Within r2SCAN molecular dynamics, one impact of a neutral 75 eV Ar atom on Si(100)-(2×1):Cl with one Cl per dimer Si atom (incident along the normal, aimed at a point 0.1 Å from the highest Si atom, on a line that passes 0.75 Å from Cl 1.9 Å above the top and 0.10 Å from Si at the top, slab at 0 K, depths below the host's highest atom, negative above it) (remark: one trajectory, not a mean) is found to have a kinetic energy of the slab (at 19.6 fs) of 26.94 eV, a kinetic energy of the slab (at 24.5 fs) of 38.28 eV, a kinetic energy of the slab (at 63.1 fs) of 49.45 eV, a kinetic energy of the slab (at 176 fs) of 14.98 eV, a kinetic energy of the slab (at 296 fs) of 14.81 eV and a kinetic energy of the slab (at 392 fs) of 16.85 eV.

One impact of a neutral 35 eV Ar atom on clean (0001) surface of ruthenium (incident along the normal, aimed at a point 0.1 Å from the highest Ru atom, on a line that passes 0.10 Å from Ru at the top and 1.48 Å from Ru 2.0 Å below the top, slab at 0 K, depths below the host's highest atom, negative above it) was studied in r2SCAN molecular dynamics (remark: one trajectory, not a mean), where its kinetic energy of the slab (at 1 fs) equals 0.00 eV, its kinetic energy of the slab (at 6 fs) equals 0.00 eV, its kinetic energy of the slab (at 11 fs) equals 0.00 eV, its kinetic energy of the slab (at 16 fs) equals 0.00 eV, its kinetic energy of the slab (at 21.4 fs) equals 0.62 eV and its kinetic energy of the slab (at 25.1 fs) equals 7.99 eV.

Within r2SCAN molecular dynamics, one impact of a neutral 50 eV Ar atom on clean MgO(100) (incident along the normal, aimed at a point 0.1 Å from the highest atom, which is O, on a line that passes 0.09 Å from O at the top and 0.10 Å from Mg 2.1 Å below the top, slab at 0 K, depths below the host's highest atom, negative above it) (remark: one trajectory, not a mean) is found to have a kinetic energy of the slab (at 0.8 fs) of 0.00 eV, a kinetic energy of the slab (at 5 fs) of 0.00 eV, a kinetic energy of the slab (at 9.2 fs) of 0.02 eV, a kinetic energy of the slab (at 13.5 fs) of 0.80 eV, a kinetic energy of the slab (at 18.6 fs) of 9.52 eV and a kinetic energy of the slab (at 27.3 fs) of 21.49 eV.

One impact of a neutral 50 eV Xe atom on surface-fluorinated monoclinic HfO2(-111) (F areal density 18.3 nm⁻²) (incident along the normal, aimed at a point 0.1 Å from the highest Hf atom, on a line that passes 0.54 Å from F 1.8 Å above the top and 0.10 Å from Hf at the top, slab at 0 K, depths below the host's highest atom, negative above it) was studied in r2SCAN molecular dynamics (remark: one trajectory, not a mean), where its kinetic energy of the slab (at 1.3 fs) equals 0.00 eV, its kinetic energy of the slab (at 8.9 fs) equals 0.00 eV, its kinetic energy of the slab (at 16.5 fs) equals 0.04 eV, its kinetic energy of the slab (at 24.3 fs) equals 1.34 eV, its kinetic energy of the slab (at 33.9 fs) equals 12.57 eV and its kinetic energy of the slab (at 44.3 fs) equals 12.75 eV.

Within r2SCAN molecular dynamics, one impact of a neutral 5 eV Cl atom on rearranged form of bare β-Si3N4(0001) (incident along the normal, on a line that passes 1.78 Å from N 0.8 Å below the top and 0.46 Å from Si 1.9 Å below the top, slab at 0 K, depths below the host's highest atom, negative above it) (remark: the total energy wasn't well conserved; one trajectory, not a mean) is found to have a kinetic energy of the slab (at 80.2 fs) of 1.38 eV, a kinetic energy of the slab (at 97.5 fs) of 2.31 eV, a kinetic energy of the slab (at 115 fs) of 2.71 eV, a kinetic energy of the slab (at 136.6 fs) of 2.68 eV, a kinetic energy of the slab (at 189.9 fs) of 2.21 eV and a kinetic energy of the slab (at 232 fs) of 1.43 eV.

One impact of a neutral 25 eV Xe atom on monolayer of WSe2 (incident along the normal, aimed at a point 0.1 Å from the highest W atom, on a line that passes 1.84 Å from Se at the top and 1.87 Å from Se at the top, slab at 0 K, depths below the host's highest atom, negative above it) was studied in r2SCAN molecular dynamics (remark: one trajectory, not a mean), where its kinetic energy of the slab (at 77.9 fs) equals 7.34 eV, its kinetic energy of the slab (at 119.1 fs) equals 6.57 eV, its kinetic energy of the slab (at 161.1 fs) equals 4.48 eV, its kinetic energy of the slab (at 196.7 fs) equals 10.74 eV, its kinetic energy of the slab (at 250.8 fs) equals 11.09 eV and its kinetic energy of the slab (at 276.9 fs) equals 11.12 eV.

Within r2SCAN molecular dynamics, one impact of a neutral 50 eV Ar atom on reconstructed amorphous SiO2 with F (incident along the normal, aimed at a point 0.1 Å from the middle of the widest gap between the top atoms, on a line that passes 1.84 Å from F 0.5 Å below the top and 1.56 Å from O 1.2 Å below the top, slab at 0 K, depths below the host's highest atom, negative above it) (remark: the total energy wasn't well conserved; one trajectory, not a mean; a learned potential made the glass) is found to have a kinetic energy of the slab (at 539.3 fs) of 9.59 eV.

One impact of a neutral 25 eV Ar atom on Mo(110) covered by a half-monolayer O adlayer in threefold hollows, (2×1) periodicity (incident along the normal, aimed at a point 0.1 Å from the highest atom, which is O, on a line that passes 0.10 Å from O 1.1 Å above the top and 1.65 Å from Mo at the top, slab at 0 K, depths below the host's highest atom, negative above it) was studied in r2SCAN molecular dynamics (remark: one trajectory, not a mean), where its kinetic energy of the slab (at 74.2 fs) equals 9.00 eV, its kinetic energy of the slab (at 97.6 fs) equals 7.13 eV, its kinetic energy of the slab (at 121.4 fs) equals 5.72 eV, its kinetic energy of the slab (at 145 fs) equals 7.76 eV, its kinetic energy of the slab (at 169.2 fs) equals 9.02 eV and its kinetic energy of the slab (at 209.4 fs) equals 13.60 eV.

Within r2SCAN molecular dynamics, one impact of a neutral 35 eV Ar atom on bare amorphous Al2O3 (incident along the normal, aimed at a point 0.1 Å from the highest atom, which is O, on a line that passes 0.10 Å from O at the top and 1.49 Å from Al 0.5 Å below the top, slab at 0 K, depths below the host's highest atom, negative above it) (remark: the total energy wasn't well conserved; one trajectory, not a mean; a learned potential made the glass) is found to have a kinetic energy of the slab (at 1 fs) of 0.00 eV, a kinetic energy of the slab (at 6 fs) of 0.00 eV, a kinetic energy of the slab (at 11 fs) of 0.06 eV, a kinetic energy of the slab (at 17.2 fs) of 3.45 eV, a kinetic energy of the slab (at 19.5 fs) of 7.42 eV and a kinetic energy of the slab (at 25.8 fs) of 19.34 eV.

Within r2SCAN molecular dynamics, one impact of a neutral 25 eV Ar atom on initially bare W(110), after adding 14.2 F per nm² (incident along the normal, aimed at a point 0.1 Å from the highest W atom, on a line that passes 1.27 Å from F 1.6 Å above the top and 1.48 Å from F 1.6 Å above the top, slab at 0 K, depths below the host's highest atom, negative above it) (remark: one trajectory, not a mean) is found to have a kinetic energy of the slab (at 55 fs) of 13.29 eV, a kinetic energy of the slab (at 74 fs) of 8.93 eV, a kinetic energy of the slab (at 92.6 fs) of 7.36 eV, a kinetic energy of the slab (at 113.1 fs) of 5.47 eV and a kinetic energy of the slab (at 154.3 fs) of 3.22 eV.

One impact of a neutral 25 eV Kr atom on clean TiN(100) (incident along the normal, on a line that passes 1.08 Å from N at the top and 1.12 Å from Ti 0.2 Å below the top, slab at 0 K, depths below the host's highest atom, negative above it) was studied in r2SCAN molecular dynamics (remark: one trajectory, not a mean), where its kinetic energy of the slab (at 51.3 fs) equals 8.44 eV, its kinetic energy of the slab (at 92.9 fs) equals 5.73 eV, its kinetic energy of the slab (at 157.5 fs) equals 7.76 eV, its kinetic energy of the slab (at 174.3 fs) equals 8.62 eV, its kinetic energy of the slab (at 190.5 fs) equals 7.03 eV and its kinetic energy of the slab (at 219 fs) equals 6.19 eV.